{"compound": "zirconium molybdenum vanadium sulfide (ZrMo2VS8)", "space_group": "Pmm2, no. 25", "system": "tellurium on the sulfur site (next to 2 Mo and 1 V), 1 in 16", "method": "MS-B86bl", "remark": "doubtful: it includes the strain energy of another functional's geometry", "substitution energy E_sub [eV]": 0.48}